{"compound": "Al(dmap)Cl adsorbed on Al-terminated NiAl(100)", "system": "dmap: 1-dimethylamino-2-propoxide", "method": "RPBE//rev-vdW-DF2", "remark": "the same calculation in rev-vdW-DF2 missed its lab check", "energy of formation with respect to Al(s), CH4(g), H2O(g), NH3(g), HCl(g) and H2(g) [eV]": 2.51}
{"compound": "corundum (Al2O3)", "system": "germanium–silicon defect pair (GeAl–SiAl), charge -2, C3 symmetry, local vibrational mode: the 2nd highest of 2", "method": "r²SCAN", "remark": "its lab check passed, but had no case like this; may lie within the host's longitudinal optical band", "²⁸Si→³⁰Si isotope shift of the harmonic frequency for the defect's Si atom [cm-1]": -3.3}
{"compound": "h-BN", "space_group": "P63/mmc", "system": "C on B's site next to O on N's site, at the measured lattice, charge 0, Cs symmetry", "method": "r²SCAN", "average distance between the defect O atom and 2 neighboring B atoms [Å]": 1.391, "average distance between the defect C atom and 2 neighboring N atoms [Å]": 1.406, "net spin magnetic moment [μ_B]": 0}
{"compound": "clean Cu(111)", "system": "O atom (bonded to C and Hf; one of 2 alike) of intact adsorbed Hf(OtBu)4, coverage 0.67 per nm²", "method": "r2SCAN ΔSCF on r2SCAN+rVV10 geometries", "remark": "not checked against measurements", "core-level O 1s binding-energy shift (relative to O bonded to C and Hf in gaseous Hf(OtBu)4, after adding the adsorbate-free surface's work function) [eV]": -0.39, "initial-state part of the O 1s shift (relative to O bonded to C and Hf in gaseous Hf(OtBu)4, after adding the adsorbate-free surface's work function) [eV]": 1.24, "final-state (screening) part of the O 1s shift (relative to O bonded to C and Hf in gaseous Hf(OtBu)4, after adding the adsorbate-free surface's work function) [eV]": -1.63}
{"compound": "monoclinic HfO2", "space_group": "P21/c", "system": "Sr on Hf's site next to Ta on Hf's site, charge 0, spin 1/2, about C1 symmetry, nucleus: Hf with 7 O at 2.03 to 2.27 Å, 3.89 Å from the atom with the most spin", "method": "r2SCAN on HSE06 geometries", "remark": "the isotropic part lacks core polarization", "¹⁷⁷Hf isotropic hyperfine parameter a_iso [MHz]": 4.21, "axial part (A∥ − A_iso)/2 of the ¹⁷⁷Hf hyperfine tensor [MHz]": 3.16}
{"compound": "SiO2(101) (α-cristobalite, 4.9 single silanols/nm²)", "system": "band of the antisymmetric Si-C stretch of CH3 bonded to Si (mixed with the rock of CH3 bonded to Si; skeletal bend at Si bonded to two C, N and O; one mode per cell) at the reacting site after the step O-H* + SiMe3(NEt2) → O-SiMe2(NEt2)* + CH4, 1.6 nm² cell", "method": "GGA-PBEsol", "remark": "such values missed their lab check in r2SCAN+rVV10; the product may have lower forms", "harmonic vibrational wavenumber ν̃ [cm-1]": 787}
{"compound": "hexagonal La2O3", "space_group": "P-3m1", "system": "Al on La's site next to interstitial H, charge +1, atom: Al with 4 O at 1.79 to 1.80 Å, part of the defect", "method": "HSE06 ΔSCF on r2SCAN geometries", "remark": "such values missed their lab check, which had only other elements", "Al 2p binding energy minus that of aluminum substituting for lanthanum in charge state 0 [eV]": 0.01}
{"compound": "amorphous In-Ga-Zn oxide (In:Ga:Zn = 1:3:2)", "system": "Ga atom (with a share of the trapped electrons; neighbours O at 1.89, 1.89 and 1.91 Å; nearest metal Ga at 2.38 Å; 1.74 Å from the defect) at an O vacancy holding one H (charge -1; as H on metal; the missing O was bonded to 2 Ga and 1 Zn; nearest metals Ga at 1.5 Å, Ga at 1.7 Å, Zn at 2.3 Å, Ga at 3.2 Å and Ga at 3.3 Å)", "method": "r²SCAN", "remark": "a learned potential made the glass; metals trap two of the electrons, and in HSE06 such forms are almost never as stable as charge +1", "change in atomic-sphere s occupancy Δns (same atom, with the defect minus without)": 0.12}
{"compound": "clean Ru(0001)", "system": "band of the Ru-C stretch of CH2 bonded to C and Ru (mixed with the skeletal bend at CH bonded to two C, Pt and Ru; one mode per cell) at the reacting site after the step Pt(MeCp)Me3 → C9H15Pt* + H* (Pt(MeCp)Me3 dissociates at a C-H bond of the ring's methyl), 1.0 nm² cell", "method": "r2SCAN+rVV10", "remark": "such values missed their lab check in r2SCAN+rVV10; the product may have lower forms", "harmonic vibrational wavenumber ν̃ [cm-1]": 466, "harmonic frequency with H replaced by D [cm-1]": 440}
{"compound": "reaction Ru(dmbd)(CO)3* → Ru(CH3C(CH2)C(CH2)CH2)(CO)3* + H* on Al-terminated RuAl(100) precovered with 6.2 CH3 per nm²", "system": "1.61 nm² cell, dmbd: 2,3-dimethylbutadiene", "method": "r2SCAN+rVV10//rev-vdW-DF2", "remark": "the same calculation in rev-vdW-DF2 missed its lab check on clean surfaces' barriers; the barrier may be too high, as the path starts above the reactants' lowest state", "Ea from the adsorbed reactant [eV]": 2.00, "transition-state energy relative to the gas-phase reactant [eV]": 1.16}
{"compound": "the second transition state in the aqueous cleavage of the Si-O bond of Si(OH)3-OSi(NH2)3 (a cluster model of silicon oxynitride) by acid hydrolysis with H3O⁺", "system": "3 further explicit waters, etchant at 1 mol/L, associative path; at this point: Si-O breaks", "method": "ωB97M-V/SMD//B3LYP-D4", "bond order (Wiberg) of the Si–O linkage to the departing fragment": 0.12, "net atomic charge of the silicon centre from intrinsic atomic orbitals [e]": 1.93, "intrinsic atomic orbital (IAO) charge of the departing oxygen [e]": -1.09}
{"compound": "orthorhombic ZrSi2", "space_group": "Cmcm", "system": "cadmium-for-silicon substitution (CdSi), the lowest of the inequivalent sites, rich limits set by the pure elements or spontaneous vacancies, ignoring other compounds", "method": "RPBE on r2SCAN geometries", "remark": "not checked against measurements", "solution energy of Cd under Zr-rich conditions, relative to bulk Cd [eV]": 0.03, "solution energy of Cd under Si-rich conditions, relative to bulk Cd [eV]": 0.86}